We ran optB88-vdW on Si substituting for Ge (site 4 of 4) in SnGe [Cm] (1 in 16) and found that its density of states within about 0.4 eV of the Fermi level is 0.158 states/eV per atom. We ran AM05 on Tl3PO4 [P6_3, #173] and found that its computed widest gap near the Fermi level is 2.639 eV and its computed gap between filled and empty levels is 2.639 eV.